Simulation summary

Li3CoO4 (space group Cmmm), on the lattice of Li3IrO4 by HSE06 -> calculated band gap E$_{g}$ 0.94 eV
V$_{2}$W$_{3}$CN$_{4}$ (space group P3m1) by PBEsol -> lowest ω$_{opt}$(Γ) (< 0 if imaginary) 87.03 cm^-1, basal-plane resistivity due to electron-phonon scattering at 300 K 22.54 uOhm cm, c-axis electron-phonon resistivity at 300 K 23.65 uOhm cm, λ 0.480, electronic mean free path at T = 300 K 6.045 nm
Ra$_{2}$SO (space group Imm2) by PBEsol -> v$_{t}$ (polycrystal) 1.357 km s⁻¹, Debye temperature from elastic constants 148.3 K, direction-averaged hole mass m$_{h}$ (harmonic mean) 0.953 m0
RbC (space group Immm) by PET-OMat-S (machine-learned potential) -> V/N 31.2 Å3/atom
Pb4CdS3Se2 (space group I4mm) by r2SCAN+rVV10 -> V/N 26.2 Å3/atom
HfSnO$_{4}$ (space group Cmmm), (001) plane strained biaxially by -1.5% by r2SCAN -> lowest ω$_{opt}$(Γ) (< 0 if imaginary) 106.5 cm^-1, isotropic average of the lattice thermal conductivity tensor at 300 K 33.74 W/(m·K), average κ$_{L}$ at 300 K (isotopically pure) 34.38 W/(m·K)
CaInPd$_{2}$ (space group P4/mmm) by r2SCAN -> V/N 19.0 Å3/atom
Sc$_{2}$WC$_{2}$ (space group C2/c) by HSE06 -> V/N 13.9 Å3/atom
Be$_{3}$MgS$_{2}$Se$_{2}$ (space group R3m) by PBEsol -> lowest ω$_{opt}$(Γ) (< 0 if imaginary) 46.67 cm^-1, relative permittivity ε$_{r}$ (electronic contribution, averaged over directions) 5.566, static refractive index n(0) averaged over directions 2.359, birefringence (n$_{e}$ − n$_{o}$) 0.018
Ca$_{2}$LaTaO$_{6}$ (space group P2$_{1}$/c) by DD-PBE0+SOC -> calculated E$_{g}$^dir 6.294 eV
AlBP$_{2}$ (space group Pmn2$_{1}$), +2.4% [001] uniaxial strain by r2SCAN -> unit-cell parameter a 3.467 angstrom, lattice constant b 6.285 angstrom, unit cell dimension c 5.871 angstrom, mass density 2.589 g/cm3, mean nearest-neighbour distance 2.084 angstrom, minimum distance from P to its nearest neighbors 1.976 angstrom
V$_{3}$WSi$_{2}$C$_{2}$ (space group P3m1), using the V$_{3}$WAl$_{2}$C$_{2}$ cell parameters by PBEsol -> average DOS within approximately ±0.2 eV of the Fermi level 0.799 states/eV per atom
ZnHfN$_{2}$ (space group I$\bar{4}$2d), (001) plane strained biaxially by +0.8% by QSGW -> calculated band gap E$_{g}$ 3.86 eV
Sc$_{3}$Co$_{2}$Ga (space group P4/mmm), -2.4% [001] uniaxial strain by HSE06 -> average DOS within approximately ±0.2 eV of the Fermi level 0.338 states/eV per atom, degree of spin polarisation around E$_{F}$ 30.34 %, maximum site-projected spin moment 1.666 μ_B, stress along the uniaxial loading direction (positive for tension) -3.308 GPa
delafossite PdCoO$_{2}$ (space group R$\bar{3}$m), +1% [0001] uniaxial strain by WC -> average DOS within approximately ±0.2 eV of the Fermi level 0.188 states/eV per atom, mean carrier speed at the Fermi energy 4.639 10⁵ m/s
ordered Si$_{0.5}$Ge$_{0.5}$ (space group Amm2), shear strain of +1.5% between the [100] and [001] directions by HSE06 -> mean nearest-neighbour distance 2.390 angstrom, minimum distance from Si to its nearest neighbors 2.378 angstrom, distance from silicon to the furthest atom in its first coordination sphere 2.413 angstrom
ordered LiCl$_{0.5}$I$_{0.5}$ (space group I$\bar{4}$2d), (001) plane strained biaxially by +3% by PBEsol -> V/N 25.8 Å3/atom
Pt$_{4}$Pb (space group I4/m) by HSE06 -> V/N 16.6 Å3/atom
HfIrPtNi (space group Pmmm) by HSE06 (remark: doubtful: the cells may be in different spin or electronic states, so their differences needn't come from the stated change) -> average DOS within approximately ±0.2 eV of the Fermi level 0.188 states/eV per atom, polycrystalline shear modulus in the Voigt-Reuss-Hill approximation 115.6 GPa, E$_{Hill}$ 295.4 GPa
MgHg$_{2}$S$_{3}$ (space group Immm) by PBEsol -> V/N 19.6 Å3/atom
SiGeO4 (space group P1), at 6 GPa by MACE-MPA-0 (machine-learned potential) -> lowest ω$_{opt}$(Γ) (< 0 if imaginary) 74.19 cm^-1
MgNb$_{2}$Ru$_{3}$ (space group P4/mmm) by PBEsol -> bulk modulus K 183 GPa
PtBiTe (space group Pmn2$_{1}$), +2.4% [001] uniaxial strain by r2SCAN -> lowest ω$_{opt}$(Γ) (< 0 if imaginary) 53.92 cm^-1
Sr2LaYAg2Se6 (space group Cm) by PBEsol (remark: doubtful) -> low-frequency dielectric constant 16.7